BaSr₂Ge (space group Cmcm) by r²SCAN => net magnetization 0.0 μB per atom
Cs₂RbO (space group C2/m) by r2SCAN+rVV10 => net magnetization 0.0 μB per atom
YNb6Cl18 (space group R-3) by r2SCAN+rVV10 => net magnetization 0.0 μB per atom
C₁₃H₉N₄S₃ (space group P1̄) by r2SCAN+rVV10 => net magnetization 0.0 μB per atom
hcp Tb (space group P63/mmc) by PBE0 (remark: 4f moments left out) => net magnetization 0.7 μB per atom; vs experiment: saturation moment per atom = 9.25 μB
Ba₅AuAs (space group P2₁/m) by r2SCAN+rVV10 => net magnetization 0.0 μB per atom
Ru₂TaSi (space group I4/mmm) by r²SCAN => net magnetization 0.0 μB per atom
hcp dysprosium by HSEsol (remark: 4f moments left out) => net magnetization 0.6 μB per atom; vs experiment: saturation moment per atom = 10.2 μB (extrapolated to 0 K)
Cs₈Au₃Cl₄ (space group C2/m) by r2SCAN+rVV10 => net magnetization 0.0 μB per atom
CaAg₂F₆ (space group P1̄) by r2SCAN+rVV10 => net magnetization 0.0 μB per atom
K₂CrF₈ (space group C2/m) by r²SCAN => net magnetization 0.0 μB per atom
Sr₆InAl (space group I4/mmm) by r²SCAN => net magnetization 0.0 μB per atom
RbFeIO₆ (space group P312) by r²SCAN => net magnetization 0.2 μB per atom
K₄Cu₃PdF₁₂ (space group P4₂/mmc) by r2SCAN+U => net magnetization 0.0 μB per atom
Li₄Pu₃TiS₈ (space group C2/m) by r²SCAN => net magnetization 1.0 μB per atom
lanthanum monoxide (space group P6₃/m) by r2SCAN+rVV10 => net magnetization 0.0 μB per atom